{"formula": "GeZr4O10", "sg": "#139", "xc": "WC", "calculated E_gap [eV]": 0.15}
{"formula": "MnO2", "sg": "Fm-3m", "xc": "DFT-PBE", "calculated E_gap [eV]": 0.00, "experimental value": "MnO2 (phase not stated): band gap 0.25 eV"}